r2SCAN+SOC run on NbPtCu (space group P-6m2), neutral Nb vacancy, 36-atom cell finished: electronic density of states near the Fermi level (within about 0.4 eV) = 0.632 states/eV per atom
r²SCAN run on Al₆Fe (space group Cmcm, No. 63), Zr_Al center (site 2 of 3), 1 out of 24 finished: electronic density of states near the Fermi level (within about 0.4 eV) = 0.339 states/eV per atom
OFR2 run on Al₇Au₁₆Ge (space group P4/mmm, No. 123), far configuration finished: electronic density of states near the Fermi level (within about 0.4 eV) = 0.259 states/eV per atom
r²SCAN run on CoFe₃P₄ (space group Pm, No. 6), neutral Fe_P center (site 1 of 4), 32-atom host supercell finished: electronic density of states near the Fermi level (within about 0.4 eV) = 0.367 states/eV per atom, spin polarization ratio near the Fermi energy = -25.43 %, net magnetic moment of the simulation cell (spin only) = 10.51 Bohr magnetons, largest local magnetic moment (spin contribution) = 3.134 Bohr magnetons
PBEsol run on AsPd₅Pt (space group P4/mmm, No. 123) finished: electronic density of states near the Fermi level (within about 0.4 eV) = 0.853 states/eV per atom
r²SCAN run on Rb2NbCl6 (space group Fm-3m), neutral Nb vacancy, 36-atom cell finished: electronic density of states near the Fermi level (within about 0.4 eV) = 0.525 states/eV per atom
HSE06 run on Au₄Ge₃MgSr₂ (space group P4̄m2, No. 115), Ni_Au center (site 1 of 3), 1 out of 16 finished: electronic density of states near the Fermi level (within about 0.4 eV) = 0.342 states/eV per atom
vdW-DF2 run on NbSi4C5 (space group I-4m2), N substituting for C (site 2 of 3), 1 in 25 finished: electronic density of states near the Fermi level (within about 0.4 eV) = 0.332 states/eV per atom
PBEsol run on B2 AlFe, vanadium-on-Al substitution, 1 out of 16 finished: electronic density of states near the Fermi level (within about 0.4 eV) = 1.102 states/eV per atom, spin polarization ratio near the Fermi energy = -53.44 %, largest local magnetic moment (spin contribution) = 0.739 Bohr magnetons
r²SCAN run on La2MnAu3Ge4 (space group P-4m2) finished: electronic density of states near the Fermi level (within about 0.4 eV) = 0.321 states/eV per atom, spin polarization ratio near the Fermi energy = 2.42 %, largest local magnetic moment (spin contribution) = 4.090 Bohr magnetons
rev-vdW-DF2 run on B₂Cr₅Ge (space group I4/mcm, No. 140), neutral Cᵢ center, 32-atom host supercell finished: electronic density of states near the Fermi level (within about 0.4 eV) = 1.010 states/eV per atom
PBEsol run on S₈V₅ (space group C2/m, No. 12), Ga_S center (site 2 of 3), 1 out of 16 (remark: doubtful: it relaxed to a cell whose proportions differ from the given one's by over 8%) finished: electronic density of states near the Fermi level (within about 0.4 eV) = 0.629 states/eV per atom, spin polarization ratio near the Fermi energy = 12.78 %, net magnetic moment of the simulation cell (spin only) = 2.436 Bohr magnetons, largest local magnetic moment (spin contribution) = 1.289 Bohr magnetons